L12 PtCu3, Sb substituting for Cu, 1 of 24 replaced by r2SCAN => lattice constant a 3.712 Å, mean distance from the doped site to its 12 nearest neighbours 2.699 Å, change in volume per atom 2.330 %
SnSb2Te4 (R-3m), Cd substituting for Sn, 1 in 4 by r²SCAN+rVV10 => lattice constant a 4.327 Å, lattice constant c 41.69 Å, mean distance from the doped site to its 6 nearest neighbours 3.046 Å, change in volume per atom -1.192 %